Hg2 Mg1 Pb1 S1 Te3 (P1) by r2SCAN meta-GGA (remark: doubtful: the cell and its end members may not have kept one structure) -> ΔH_mix relative to PbHg₂MgTe₄ (I-4) and PbHg₂MgS₄ (I-4) -7.179 meV/atom
Hg2 Mg1 Pb1 S2 Te2 (C2) by DFT-LDA (remark: doubtful: it includes the strain energy of another functional's geometry) -> ΔH_mix relative to PbHg₂MgTe₄ (I-4) and PbHg₂MgS₄ (I-4) -3.636 meV/atom